| Crystal | Symmetry | Method | Strong optical absorption onset E_onset at 10 μm⁻¹ [eV] | Reflectance at 589 nm [%] | n(589 nm) | Optical constant k at λ = 589 nm | n(193 nm) | Optical constant k at λ = 193 nm |
|---|---|---|---|---|---|---|---|---|
| Cu3PS4 | #121 | DFT-r2SCAN | 1.920 | 34.08 | 3.474 | 1.030 | 2.265 | 1.417 |